Cu (Fm-3m), cleavage through a sheet of Nb on Cu sites in the (111) plane, 4.52 Nb per nm² or 1 per 4 primitive cells of the plane, neutral cell, cut between atomic planes 2.06 Å apart
functional: PBEsol on rescaled r2SCAN geometries
remark: the same calculation in r2SCAN missed its lab check; may be of another magnetic state
change in relaxed work of separation per Nb atom (bulk-to-surface segregation energy, negative if embrittling): -0.05 eV
relaxed (W_sep − W_sep,pure)/W_sep,pure: -1.2 %